{"compound": "gas-phase dissociative electron attachment e⁻ + AsH2(NEt2) → AsH2 + NEt2⁻", "method": "r2SCAN-D4//ωB97X-D3(BJ)", "remark": "not checked against measurements", "0 K thermochemical limit for the reaction [eV]": 1.35}
{"compound": "electron-attachment-induced fragmentation of vapor-phase C3F3 into CFCCF⁻ and neutral F", "system": "parent molecule: trifluoropropargyl radical", "method": "B2GP-PLYP-D3(BJ)//ωB97X-D3(BJ)", "remark": "not checked against measurements", "0 K thermochemical limit for the reaction [eV]": 2.94}
{"compound": "gas-phase ion-pair formation e⁻ + EtOH → OEt⁺ (rearranged) + H⁻ + e⁻", "system": "parent molecule: ethanol", "method": "r2SCAN-D4//ωB97X-D3(BJ)", "remark": "not checked against measurements", "0 K thermochemical limit for the reaction [eV]": 9.88}
{"compound": "gas-phase ion-pair process e⁻ + Bi(SH)2 → Bi(SH)⁺ + SH⁻ + e⁻", "method": "B2GP-PLYP-D3(BJ)//ωB97X-D3(BJ)", "remark": "not checked against measurements", "0 K thermochemical limit for the reaction [eV]": 7.51}
{"compound": "e + SnCl4 → Cl + SnCl3+ + 2e (dissociative ionization, gas phase)", "method": "CCSD(T)//ωB97X-D3(BJ)", "remark": "not checked against measurements", "0 K thermochemical limit for the reaction [eV]": 12.23}
{"compound": "ZrCl4⁻ + C2H4 channel of dissociative attachment to ZrCl4(C2H4) in the gas phase", "method": "PBE0-D3(BJ)//ωB97X-D3(BJ)", "remark": "not checked against measurements", "0 K thermochemical limit for the reaction [eV]": -1.36}
{"compound": "the gas-phase dissociative ionization e⁻ + AlMe2(GeH3) → AlMe2⁺ + GeH3 + 2 e⁻", "method": "B2GP-PLYP-D3(BJ)//ωB97X-D3(BJ)", "remark": "not checked against measurements", "0 K thermochemical limit for the reaction [eV]": 9.10}
{"compound": "e + CF3O → O + CF3+ + 2e (dissociative ionization, gas phase)", "system": "parent molecule: trifluoromethoxy radical", "method": "r2SCAN-D4//ωB97X-D3(BJ)", "remark": "not checked against measurements", "0 K thermochemical limit for the reaction [eV]": 13.36}
{"compound": "the gas-phase dissociative electron attachment e⁻ + TaCl4 → TaCl3⁻ + Cl", "method": "r2SCAN-D4//ωB97X-D3(BJ)", "remark": "not checked against measurements; a ground state's spin is unsure", "0 K thermochemical limit for the reaction [eV]": 3.15}
{"compound": "the gas-phase ion-pair formation e⁻ + InHBr2 → InHBr⁺ + Br⁻ + e⁻", "method": "PBE0-D3(BJ)//ωB97X-D3(BJ)", "remark": "not checked against measurements", "0 K thermochemical limit for the reaction [eV]": 7.38}
{"compound": "electron-attachment-induced fragmentation of vapor-phase SiF2Cl into SiF2⁻ and neutral Cl", "method": "ωB97M-V//ωB97X-D3(BJ)", "remark": "not checked against measurements", "0 K thermochemical limit for the reaction [eV]": 2.27}
{"compound": "gas-phase dissociative ionization e⁻ + ZnMe2(NHMe2) → ZnMe2⁺ + HNMe2 + 2 e⁻", "method": "r2SCAN-D4//ωB97X-D3(BJ)", "remark": "not checked against measurements", "0 K thermochemical limit for the reaction [eV]": 9.16}